formula; space group; system; functional; remark; e²qQ/h of ⁴⁵Sc [MHz]
polar orthorhombic HfO2; Pca2_1; complex formed by a scandium-for-hafnium substitution and a vacancy on the oxygen sublattice, charge +2, spin 1/2, on the O site with 3 Hf at a mean 2.10 Å, about C1 symmetry, nucleus: Sc with 6 O at 2.05 to 2.26 Å, part of the defect, 2.26 Å from the atom with the most spin; r2SCAN on HSE06 geometries; "not checked against measurements; the electron may be partly the host's own; the sign means little, as η is near 1"; -32.9